Formula & Case & Theory & Remark & Result \\
\hline
the reaction Ru(Me-amd)* + H* → Ru* + HMe-amd* on Ru(0001) & HMe-amd: N,N'-dimethylacetamidine, Me-amd: N,N'-dimethylacetamidinate & harmonic transition-state theory on r2SCAN+rVV10//rev-vdW-DF2 & the same calculation in rev-vdW-DF2 missed its lab check on barriers; the saddle is only one stage's, and another may be higher; DFT didn't follow the whole path & log10 of the forward rate coefficient in s⁻¹ per surface site at 200 °C, for unit coverages of the reactants -3.5; log10 of the forward rate coefficient in s⁻¹ per surface site at 300 °C, for unit coverages of the reactants -0.6; log10 of the forward rate coefficient in s⁻¹ per surface site at 400 °C, for unit coverages of the reactants 1.4; log10 of the reverse rate coefficient in s⁻¹ per surface site at 300 °C, for unit coverages of the reacting species 2.6 \\
the reaction W((CH3)3CN)2(N(CH3)2)2* → W((CH3)3CN)2(CH3NCH2)(N(CH3)2)* + H* on W(110) & - & harmonic transition-state theory on optB88-vdW//rev-vdW-DF2 & the same calculation in rev-vdW-DF2 missed its lab check on barriers & log10 k$_{fwd}$ (s⁻¹) at 200 °C 6.6; log10 k$_{fwd}$ (s⁻¹) at 300 °C 7.7; log10 k$_{fwd}$ (s⁻¹) at 400 °C 8.5; log10 of the reverse rate coefficient in s⁻¹ per surface site at 300 °C, for unit coverages of the reacting species -1.9; log10 of the reaction probability per gas-surface collision at 300 °C 0.0 \\
decomposition of adsorbed CNH to adsorbed NH and adsorbed atomic carbon on the Mo(321) surface & - & harmonic transition-state theory on rev-vdW-DF2 & this method missed its lab check on barriers & log10 k$_{fwd}$ (s⁻¹) at 200 °C 5.2; log10 k$_{fwd}$ (s⁻¹) at 300 °C 6.6; log10 k$_{fwd}$ (s⁻¹) at 400 °C 7.6; log10 of the reverse rate coefficient in s⁻¹ per surface site at 300 °C, for unit coverages of the reacting species -0.4 \\
surface step CH$_{3}$C(O)$_{2}$CHC(CH$_{2}$)O* + O* → CH$_{3}$C(O)$_{2}$CC(CH$_{2}$)O* + OH* on the (211) face of rhodium & - & harmonic transition-state theory on r2SCAN+rVV10//rev-vdW-DF2 & the same calculation in rev-vdW-DF2 missed its lab check on barriers; the slab's lower magnetic state isn't used & log10 of the forward rate coefficient in s⁻¹ per surface site at 200 °C, for unit coverages of the reactants -3.7; log10 of the forward rate coefficient in s⁻¹ per surface site at 300 °C, for unit coverages of the reactants -0.8; log10 of the forward rate coefficient in s⁻¹ per surface site at 400 °C, for unit coverages of the reactants 1.3; log10 of the reverse rate coefficient in s⁻¹ per surface site at 300 °C, for unit coverages of the reacting species -2.3 \\
reaction H2* → 2 H* on Si-terminated hexagonal MoSi2(10-11) & - & harmonic transition-state theory on RPBE//rev-vdW-DF2 & - & log10 k$_{fwd}$ (s⁻¹) at 200 °C 1.9; log10 k$_{fwd}$ (s⁻¹) at 300 °C 3.2; log10 k$_{fwd}$ (s⁻¹) at 400 °C 4.1; log10 of the reverse rate coefficient in s⁻¹ per surface site at 300 °C, for unit coverages of the reacting species 1.2; log10 of the reaction probability per gas-surface collision at 300 °C -8.7 \\
C$_{2}$H$_{2}$* → CHC* + H* on Al-precovered Al/Ni-terminated NiAl(110) (12.8 Al/nm²) & lateral cell area: 0.94 nm² & harmonic transition-state theory on r2SCAN+rVV10//rev-vdW-DF2 & the same calculation in rev-vdW-DF2 missed its lab check on clean surfaces' barriers; the barrier may be too high, as the path starts above the reactants' lowest state & log10 k$_{fwd}$ (s⁻¹) at 200 °C -2.7; log10 k$_{fwd}$ (s⁻¹) at 300 °C 0.1; log10 k$_{fwd}$ (s⁻¹) at 400 °C 2.1; log10 of the reaction probability per gas-surface collision at 300 °C 0.0 \\
CH$_{3}$CH$_{2}$CH* dissociation to CH$_{3}$CH$_{2}$C* + H* at the (211) surface of iridium & - & harmonic transition-state theory on RPBE//rev-vdW-DF2 & - & log10 k$_{fwd}$ (s⁻¹) at 200 °C 10.4; log10 k$_{fwd}$ (s⁻¹) at 300 °C 10.9; log10 k$_{fwd}$ (s⁻¹) at 400 °C 11.2; log10 of the reverse rate coefficient in s⁻¹ per surface site at 300 °C, for unit coverages of the reacting species 5.9 \\
dechlorination step TiCpCl3* + Al(CH$_{3}$)$_{2}$Cl* → TiCpCl2* + Al(CH$_{3}$)$_{2}$Cl$_{2}$* on the Al termination of Al$_{3}$Ti(110) & - & harmonic transition-state theory on RPBE//rev-vdW-DF2 & an adsorbate has partly split; only an estimate, as no saddle converged & log10 of the forward rate coefficient in s⁻¹ per surface site at 200 °C, for unit coverages of the reactants 8.0; log10 of the forward rate coefficient in s⁻¹ per surface site at 300 °C, for unit coverages of the reactants 8.5; log10 of the forward rate coefficient in s⁻¹ per surface site at 400 °C, for unit coverages of the reactants 8.8 \\
the reaction Ti(CH3CH(CH3)O)* → Ti* + CH3CH(CH3)O* on Si-terminated C54-TiSi2(111) & - & harmonic transition-state theory on rev-vdW-DF2 & this method missed its lab check on barriers; no saddle was found on the path & log10 k$_{fwd}$ (s⁻¹) at 200 °C -0.2; log10 k$_{fwd}$ (s⁻¹) at 300 °C 2.1; log10 k$_{fwd}$ (s⁻¹) at 400 °C 3.8; log10 of the reverse rate coefficient in s⁻¹ per surface site at 300 °C, for unit coverages of the reacting species 10.8 \\
Ta(HBr)(NH$_{2}$)Br* decomposition to Ta(NH$_{2}$)Br* and HBr* over the N-terminated (10$\bar{1}$1) facet of epsilon-TaN & - & harmonic transition-state theory on rev-vdW-DF2 & this method missed its lab check on barriers & log10 k$_{fwd}$ (s⁻¹) at 200 °C 11.7; log10 k$_{fwd}$ (s⁻¹) at 300 °C 11.8; log10 k$_{fwd}$ (s⁻¹) at 400 °C 12.0; log10 of the reverse rate coefficient in s⁻¹ per surface site at 300 °C, for unit coverages of the reacting species 7.7 \\
splitting of CH$_{2}$C(O)CHC(O)O* into co-products CH$_{2}$C(CH)O* and CO$_{2}$* on the (111) face of copper & - & harmonic transition-state theory on RPBE//rev-vdW-DF2 & - & log10 k$_{fwd}$ (s⁻¹) at 200 °C 6.8; log10 k$_{fwd}$ (s⁻¹) at 300 °C 8.1; log10 k$_{fwd}$ (s⁻¹) at 400 °C 9.1; log10 of the reverse rate coefficient in s⁻¹ per surface site at 300 °C, for unit coverages of the reacting species 5.2 \\
cleavage of RhCl(PF$_{3}$)* into RhCl* and PF$_{3}$* on MnP-type RhSi(011) terminated by Si (axis convention b < a < c) & - & harmonic transition-state theory on r2SCAN+rVV10//rev-vdW-DF2 & the same calculation in rev-vdW-DF2 missed its lab check on barriers; a much lower path may exist & log10 k$_{fwd}$ (s⁻¹) at 200 °C -4.0; log10 k$_{fwd}$ (s⁻¹) at 300 °C -1.2; log10 k$_{fwd}$ (s⁻¹) at 400 °C 0.8; log10 of the reverse rate coefficient in s⁻¹ per surface site at 300 °C, for unit coverages of the reacting species 3.6 \\
MoO$_{2}$(NH$_{3}$)Cl$_{2}$* dissociation to MoO$_{2}$(NH$_{3}$)Cl* and Cl* on the Mo/N termination of β-Mo$_{2}$N(001) & - & harmonic transition-state theory on optB88-vdW//rev-vdW-DF2 & the same calculation in rev-vdW-DF2 missed its lab check on barriers & log10 k$_{fwd}$ (s⁻¹) at 200 °C 9.5; log10 k$_{fwd}$ (s⁻¹) at 300 °C 10.1; log10 k$_{fwd}$ (s⁻¹) at 400 °C 10.6; log10 of the reverse rate coefficient in s⁻¹ per surface site at 300 °C, for unit coverages of the reacting species 11.4 \\
the reaction CH3N(CH2)CH2CH(CH3)O* + O* → CH3N(CH)CH2CH(CH3)O* + OH* on Ni(111) & - & harmonic transition-state theory on rev-vdW-DF2 & this method missed its lab check on barriers & log10 of the forward rate coefficient in s⁻¹ per surface site at 200 °C, for unit coverages of the reactants 1.5; log10 of the forward rate coefficient in s⁻¹ per surface site at 300 °C, for unit coverages of the reactants 3.6; log10 of the forward rate coefficient in s⁻¹ per surface site at 400 °C, for unit coverages of the reactants 5.1; log10 of the reverse rate coefficient in s⁻¹ per surface site at 300 °C, for unit coverages of the reacting species 3.2 \\